First-principles data

## Si3Ge in the P-4m2 structure with 2.08% substitution of Si by B (7.5×10²⁰ cm⁻³), ordered alloy, periodic array of neutral dopants, site beside 4 Si, at the undoped r2SCAN lattice, site symmetry -42m
r²SCAN results
remark: not checked against measurements; another form is close in energy, and other methods may prefer it
(E_VBM − EF)_SOC − (E_VBM − EF)_noSOC for the rigid-band pristine host with the same number of holes: 0.036 eV

## Fd-3m Ge_(1−x)In_x with x = 0.781% (3.4×10²⁰ substitutional In atoms per cm³), periodic array of neutral dopants, at the undoped r2SCAN lattice, conduction band edge taken at L
r²SCAN results
remark: not checked against measurements
(E_VBM − EF)_SOC − (E_VBM − EF)_noSOC for the rigid-band pristine host with the same number of holes: 0.088 eV

## 3C-SiC (F-43m) with B on 6.25% of the Si sites (3.0×10²¹ cm⁻³), periodic array of neutral dopants, at the undoped r2SCAN lattice
r²SCAN results
remark: not checked against measurements
(E_VBM − EF)_SOC − (E_VBM − EF)_noSOC for the rigid-band pristine host with the same number of holes: 0.005 eV

## Zn-substituted GaAs (F-43m, 3.7% Zn occupancy on the Ga site, 8.1×10²⁰ cm⁻³), host at its undoped r2SCAN lattice constants, with an ordered array of neutral impurities
r²SCAN results
remark: not checked against measurements
(E_VBM − EF)_SOC − (E_VBM − EF)_noSOC for the rigid-band pristine host with the same number of holes: 0.097 eV

## Sn-doped GaN (P63mc, 1.39% of Ga sites substituted, 6.1×10²⁰ cm⁻³), host at its undoped r2SCAN lattice constants, with an ordered array of neutral impurities
r²SCAN results
remark: not checked against measurements
SOC-induced change in EF − E_CBM (undoped host, rigid-band approximation, same electron concentration): 0.000 eV

## heavily Bi-doped 4H-SiC (P6_3mc) with 2.78% substitution on the C sublattice (1.3×10²¹ cm⁻³), periodic array of neutral dopants, site beside 4 Si (hexagonal), at the undoped r2SCAN lattice, site symmetry 3m
r²SCAN results
remark: not checked against measurements; another form is close in energy, and other methods may prefer it
SOC-induced change in EF − E_CBM (undoped host, rigid-band approximation, same electron concentration): 0.000 eV

## heavily beryllium-doped InP (F-43m, 1.2×10²¹ dopant atoms/cm³ on 6.25% of the indium sites), periodic impurities in the neutral charge state, lattice vectors from r2SCAN+rVV10 before doping
r²SCAN results
remark: not checked against measurements
(E_VBM − EF)_SOC − (E_VBM − EF)_noSOC for the rigid-band pristine host with the same number of holes: 0.029 eV

## Fd-3m Si_(1−x)In_x with x = 0.463% (2.3×10²⁰ substitutional In atoms per cm³), host at its undoped r2SCAN lattice constants, with an ordered array of neutral impurities
r²SCAN results
remark: not checked against measurements
(E_VBM − EF)_SOC − (E_VBM − EF)_noSOC for the rigid-band pristine host with the same number of holes: 0.015 eV

## Si3Ge (P-4m2) with Sb on 6.25% of the Ge sites (7.5×10²⁰ cm⁻³), ordered alloy, periodic array of neutral dopants, at the undoped r2SCAN lattice
r²SCAN results
remark: not checked against measurements
SOC-induced change in EF − E_CBM (undoped host, rigid-band approximation, same electron concentration): 0.000 eV

## 3C-SiC (F-43m) with B on 6.25% of the C sites (3.0×10²¹ cm⁻³), periodic array of neutral dopants, at the undoped r2SCAN lattice
r²SCAN results
remark: not checked against measurements
(E_VBM − EF)_SOC − (E_VBM − EF)_noSOC for the rigid-band pristine host with the same number of holes: 0.005 eV

## Fd-3m Si_(1−x)B_x with x = 1.56% (7.7×10²⁰ substitutional B atoms per cm³), host at its undoped r2SCAN lattice constants, with an ordered array of neutral impurities
r²SCAN results
remark: not checked against measurements
(E_VBM − EF)_SOC − (E_VBM − EF)_noSOC for the rigid-band pristine host with the same number of holes: 0.015 eV

## heavily boron-doped SiGe (F-43m, 1.5×10²¹ dopant atoms/cm³ on 6.25% of the germanium sites), ordered-alloy model, periodic arrangement of neutral dopant atoms, cell size and shape as in the undoped r2SCAN bulk
r²SCAN results
remark: not checked against measurements
(E_VBM − EF)_SOC − (E_VBM − EF)_noSOC for the rigid-band pristine host with the same number of holes: 0.056 eV

## In2O3 (Ia-3) at a substitutional Ti doping level of 1.9×10²¹/cm³ (6.25% of In positions), periodic array of neutral dopants, site beside 6 O, at the undoped r2SCAN lattice, site symmetry 2
r²SCAN results
remark: not checked against measurements; another form is close in energy, and other methods may prefer it
SOC-induced change in EF − E_CBM (undoped host, rigid-band approximation, same electron concentration): -0.002 eV

## 4H-SiC (P63mc) with Sb on 2.08% of the Si sites (1.0×10²¹ cm⁻³), periodic array of neutral dopants, site beside 4 C (hexagonal), at the undoped r2SCAN lattice, site symmetry 3m
r²SCAN results
remark: not checked against measurements; another form is close in energy, and other methods may prefer it
SOC-induced change in EF − E_CBM (undoped host, rigid-band approximation, same electron concentration): 0.000 eV

## Al-doped Si3Ge (P-4m2, 1.5×10²¹ cm⁻³, 12.5% of Ge sites substituted), ordered-alloy model, periodic arrangement of neutral dopant atoms, cell size and shape as in the undoped r2SCAN bulk
r²SCAN results
remark: not checked against measurements
(E_VBM − EF)_SOC − (E_VBM − EF)_noSOC for the rigid-band pristine host with the same number of holes: 0.037 eV

## Al-doped ZnO (P63mc, 2.08% of Zn sites substituted, 8.8×10²⁰ cm⁻³), host at its undoped r2SCAN lattice constants, with an ordered array of neutral impurities
r²SCAN results
remark: not checked against measurements
SOC-induced change in EF − E_CBM (undoped host, rigid-band approximation, same electron concentration): 0.000 eV

## S-substituted GaAs (F-43m, 1.56% S occupancy on the As site, 3.4×10²⁰ cm⁻³), host at its undoped r2SCAN lattice constants, with an ordered array of neutral impurities
r²SCAN results
remark: not checked against measurements
SOC-induced change in EF − E_CBM (undoped host, rigid-band approximation, same electron concentration): -0.001 eV

## Si (Fd-3m) with Ga on 1.85% of the Si sites (9.2×10²⁰ cm⁻³), periodic array of neutral dopants, at the undoped r2SCAN lattice
r²SCAN results
remark: not checked against measurements
(E_VBM − EF)_SOC − (E_VBM − EF)_noSOC for the rigid-band pristine host with the same number of holes: 0.015 eV

## Si (Fd-3m) with Bi on 1.56% of the Si sites (7.7×10²⁰ cm⁻³), periodic array of neutral dopants, at the undoped r2SCAN lattice
r²SCAN results
remark: not checked against measurements
SOC-induced change in EF − E_CBM (undoped host, rigid-band approximation, same electron concentration): 0.000 eV

## InP (F-43m) with Ge on 3.12% of the P sites (6.1×10²⁰ cm⁻³), periodic array of neutral dopants, at the undoped r2SCAN+rVV10 lattice
r²SCAN results
remark: not checked against measurements
(E_VBM − EF)_SOC − (E_VBM − EF)_noSOC for the rigid-band pristine host with the same number of holes: 0.028 eV

## 2H-MoSe2 (P63/mmc) with As on 1% of the Se sites (3.2×10²⁰ cm⁻³), bulk layered crystal, periodic array of neutral dopants, at the undoped r2SCAN+rVV10 lattice
r2SCAN on r2SCAN+rVV10 geometries results
remark: not checked against measurements
(E_VBM − EF)_SOC − (E_VBM − EF)_noSOC for the rigid-band pristine host with the same number of holes: 0.001 eV

## B-doped Si3Ge (P-4m2, 1.5×10²¹ cm⁻³, 4.17% of Si sites substituted), ordered alloy, periodic array of neutral dopants, site beside 4 Si, at the undoped r2SCAN lattice, site symmetry -42m
r²SCAN results
remark: not checked against measurements; another form is close in energy, and other methods may prefer it
(E_VBM − EF)_SOC − (E_VBM − EF)_noSOC for the rigid-band pristine host with the same number of holes: 0.037 eV

## InAs (F-43m) with Si on 3.12% of the In sites (5.6×10²⁰ cm⁻³), periodic array of neutral dopants, at the undoped r2SCAN+rVV10 lattice
r²SCAN results
remark: not checked against measurements
SOC-induced change in EF − E_CBM (undoped host, rigid-band approximation, same electron concentration): -0.003 eV

## InAs (F-43m) with Sn on 1.56% of the In sites (2.8×10²⁰ cm⁻³), periodic array of neutral dopants, at the undoped r2SCAN+rVV10 lattice
r²SCAN results
remark: not checked against measurements
SOC-induced change in EF − E_CBM (undoped host, rigid-band approximation, same electron concentration): -0.001 eV

## Fd-3m Ge_(1−x)As_x with x = 1.85% (8.1×10²⁰ substitutional As atoms per cm³), periodic array of neutral dopants, at the undoped r2SCAN lattice, conduction band edge taken at L
r²SCAN results
remark: not checked against measurements
SOC-induced change in EF − E_CBM (undoped host, rigid-band approximation, same electron concentration): 0.000 eV

## Mo-doped SnO2 (P42/mnm, 2.08% of Sn sites substituted, 5.7×10²⁰ cm⁻³), host at its undoped r2SCAN lattice constants, with an ordered array of neutral impurities
r²SCAN results
remark: not checked against measurements; dopant states pin the Fermi level, so the carrier count is an estimate
SOC-induced change in EF − E_CBM (undoped host, rigid-band approximation, same electron concentration): 0.000 eV

## Mg-substituted GaAs (F-43m, 3.7% Mg occupancy on the Ga site, 8.1×10²⁰ cm⁻³), host at its undoped r2SCAN lattice constants, with an ordered array of neutral impurities
r²SCAN results
remark: not checked against measurements
(E_VBM − EF)_SOC − (E_VBM − EF)_noSOC for the rigid-band pristine host with the same number of holes: 0.097 eV

## Sb-substituted SiGe (F-43m, 3.12% Sb occupancy on the Si site, 7.3×10²⁰ cm⁻³), ordered-alloy model, periodic arrangement of neutral dopant atoms, cell size and shape as in the undoped r2SCAN bulk
r²SCAN results
remark: not checked against measurements
SOC-induced change in EF − E_CBM (undoped host, rigid-band approximation, same electron concentration): 0.000 eV

## Ge-substituted InAs (F-43m, 3.7% Ge occupancy on the In site, 6.6×10²⁰ cm⁻³), periodic impurities in the neutral charge state, lattice vectors from r2SCAN+rVV10 before doping
r²SCAN results
remark: not checked against measurements
SOC-induced change in EF − E_CBM (undoped host, rigid-band approximation, same electron concentration): -0.002 eV

## GaAs (F-43m) with Zn on 1.56% of the Ga sites (3.4×10²⁰ cm⁻³), periodic array of neutral dopants, at the undoped r2SCAN lattice
r²SCAN results
remark: not checked against measurements
(E_VBM − EF)_SOC − (E_VBM − EF)_noSOC for the rigid-band pristine host with the same number of holes: 0.086 eV

## Ge:As (Fd-3m, 3.12 at.% substitutional, N_As = 1.4×10²¹ cm⁻³), periodic array of neutral dopants, at the undoped r2SCAN lattice, conduction band edge taken at L
r²SCAN results
remark: not checked against measurements
SOC-induced change in EF − E_CBM (undoped host, rigid-band approximation, same electron concentration): 0.000 eV

## hexagonal 2H-MoS2 (P63/mmc) with Mo sites 2% occupied by Ta (3.7×10²⁰ dopants/cm³), layered bulk crystal, periodically repeated neutral dopants, lattice parameters fixed at the undoped r2SCAN+rVV10 values
r2SCAN on r2SCAN+rVV10 geometries results
remark: not checked against measurements
(E_VBM − EF)_SOC − (E_VBM − EF)_noSOC for the rigid-band pristine host with the same number of holes: 0.000 eV